[DFT (r2SCAN)] Fe4CoNi (C2/m): magnetic moment per atom = 2.29 Bohr magnetons per atom
[linear response in r²SCAN] PdH (palladium monohydride) (Pbam): electron-phonon mass enhancement parameter λ = 0.35
[r²SCAN+rVV10] Be3P2 (P213): E_hull (compound itself excluded from the hull) = 170 meV per atom
[QSGW with the vertex] Li6MoO6 (R-3): vertex-corrected QSGW band gap = 5.50 eV, minimum direct band gap from QSGW with vertex corrections = 5.58 eV
[DFT (r2SCAN)] BaHg2As2 (Pnma): heat of formation = -0.56 eV/atom
[r²SCAN+rVV10] PbNb2O6 (lead niobate) (Amm2): magnetic moment per atom = 0.00 Bohr magnetons per atom
[DFT (r2SCAN)] Ti2BeB3 (P6/mmm): bulk modulus B0 = 220 GPa
[r²SCAN+rVV10] Ag2SiO3 (Pca21): magnetic moment per atom = 0.00 Bohr magnetons per atom
[DFT (r2SCAN)] Sc6O5N (P4/mmm), (112) slab: WF = 2.71 eV
[r²SCAN+U+rVV10] SrNiO3 (strontium nickelate) (C2/m): theoretical Eg = 1.02 eV
[DFT (r2SCAN)] Dy3PbB (Pm-3m), (210) slab: specific surface energy = 1.40 J/m²
[r²SCAN+rVV10] Li3P (trilithium phosphide) (Pm-3n): heat of formation = -0.72 eV/atom
[DFT (r2SCAN)] Ca2Ga3Si3O12F (P21/m): heat of formation = -2.84 eV/atom
[r²SCAN+rVV10] Cs2In2O3 (P2_13) (remark: without LO-TO splitting): top zone-centre optical mode = 677 cm⁻¹
[hybrid DFT (HSE06)] CsMoOBr3F2 (P-1): theoretical Eg = 1.70 eV
[DFT (r2SCAN)] Bi3S4Cl (R3m): theoretical Eg = 1.35 eV